First-principles data

YbOBr (P4/nmm); r²SCAN+rVV10; magnitude of the Br quadrupole coupling constant 61.0 MHz; highest pure quadrupole resonance frequency of bromine 30.5 MHz